DFT results

crystal & system & functional & remark & ΔBE(O 1s) relative to the O mean in the defect-free film [eV] \\
\hline
melt-quenched amorphous InGaZnO$_{4}$ (quench rate 3 K/ps) & O atom (of a hydroxyl; neighbours Zn at 2.05 Å (which has 5 O), Zn at 2.08 Å (5 O), In at 2.34 Å (5 O); H at 0.973 Å; 0.97 Å from the defect) at interstitial H (charge +1; as a hydroxyl; nearest metals Zn at 2.5 Å, Zn at 2.6 Å, In at 2.7 Å, Zn at 2.9 Å and Zn at 3.0 Å) & HSE06 ΔSCF on r2SCAN geometries & a learned potential made the glass; without the cell's charged background, about 0.2 eV higher per unit of positive charge & 1.49 \\